formula	space group	theory	calculated energy band gap [eV]
orthorhombic TlBa$_2$Cu$_2$CmO$_7$	No. 25	r2SCAN+U	0.41
tetragonal MgBeH$_4$	No. 141	HSE06	5.07
K2LiGaF6	Fm-3m	HSE06	9.03
K3AcNp2Se6	C2/m	HSE06	1.54